Mo(C6H6)2* → Mo(C6H6)* + C6H6* on Mo(110) precovered with 4.6 H atoms/nm², simulation cell of 1.75 nm² in the surface plane | RPBE//rev-vdW-DF2 (remark: a lower path, on which other bonds change too, may exist; the path may rise further; only an estimate, as no saddle converged) | activation barrier from the adsorbed reactant 0.91 eV
the reaction NH3* → NH2* + H* on Ru(0001) precovered with 1.9 chd per nm², 1.59 nm² cell, chd: 1,3-cyclohexadiene | RPBE//rev-vdW-DF2 | activation barrier from the adsorbed reactant 1.24 eV | reverse activation barrier from the separately adsorbed products 1.48 eV
(CH3)3CNH2* dissociation to (CH3)3CNH* + H* over the hexagonal MoSi2(10-11) surface with Si termination | r2SCAN+rVV10//rev-vdW-DF2 (remark: the same calculation in rev-vdW-DF2 missed its lab check) | activation barrier from the adsorbed reactant 0.77 eV | energy of the transition state relative to the gas-phase reactant -0.60 eV
elementary step RhCl(CO)2* + * → RhCl(CO)* + CO* on Rh(211) | RPBE//rev-vdW-DF2 (remark: it probably has a faster way to split) | activation barrier from the adsorbed reactant 0.01 eV | energy of the transition state relative to the gas-phase reactant -2.62 eV
dissociation of adsorbed CF into C* and F* on Ir(211) | r2SCAN+rVV10//rev-vdW-DF2 (remark: the same calculation in rev-vdW-DF2 missed its lab check) | activation barrier from the adsorbed reactant 1.03 eV
the reaction Ti(N(CH3)2)2Cp(NH)* → Ti(N(CH3)2)2CpN* + H* on N/Ti-terminated TiN(100) | r2SCAN+rVV10//rev-vdW-DF2 (remark: the same calculation in rev-vdW-DF2 missed its lab check) | activation barrier from the adsorbed reactant 1.64 eV
NiSi(010) surface step CHNH(ad) → CNH(ad) + H(ad) (Ni/Si-terminated, cell edges b < a < c) | r2SCAN+rVV10//rev-vdW-DF2 (remark: the same calculation in rev-vdW-DF2 missed its lab check) | activation barrier from the adsorbed reactant 1.32 eV
the reaction CH2CH* → CH2* + CH* on Si-terminated C54-TiSi2(111) | r2SCAN+rVV10//rev-vdW-DF2 (remark: the same calculation in rev-vdW-DF2 missed its lab check) | activation barrier from the adsorbed reactant 1.16 eV